one Ne atom on free-standing monolayer 1H-MoS2 with a vacancy of one Mo and all its six S neighbours, at the transition state for passing through by r2SCAN+rVV10 -> max. harmonic vib. freq. of the guest (frozen host) 141 cm⁻¹, wavenumber of the guest's 2nd highest vibration in the harmonic approximation (sheet immobilised) 135 cm⁻¹
one NH3 molecule on free-standing monolayer h-BN with a 16-atom hole (four rings, fused as in pyrene) whose 10 rim atoms each carry one H, the relaxed defect's two sides differ, and one is called the upper, at the transition state for passing through by r2SCAN+rVV10 -> max. harmonic vib. freq. of the guest (frozen host) 3571 cm⁻¹, wavenumber of the guest's 2nd highest vibration in the harmonic approximation (sheet immobilised) 3563 cm⁻¹, 3rd highest harmonic normal-mode frequency of the guest with all host atoms frozen 3449 cm⁻¹, 4th highest harmonic vibrational frequency of the guest with the sheet fixed 1652 cm⁻¹, 5th highest harmonic vibrational frequency of the guest with the sheet fixed 1647 cm⁻¹, 6th highest harmonic vibrational frequency of the guest with the sheet fixed 1082 cm⁻¹
single Br atom on free-standing monolayer 1H-WSe2 with two Se vacancies, one per face, as close together as possible, at the transition state for passing through by r2SCAN+rVV10 (remark: bonds of the sheet break open; new bonds form within the sheet; an electronic state is unsure) -> max. harmonic vib. freq. of the guest (frozen host) 283 cm⁻¹, wavenumber of the guest's 2nd highest vibration in the harmonic approximation (sheet immobilised) 210 cm⁻¹
one N2 molecule on free-standing graphene with a divacancy, at the transition state for passing through by r2SCAN+rVV10 (remark: bonds of the sheet break open; the gas bonds to the opening on its way, and may stay there; the molecule splits and forms again on the way; the molecule can also react with the sheet; within the noise) -> 5th highest harmonic vibrational frequency of the guest with the sheet fixed 99 cm⁻¹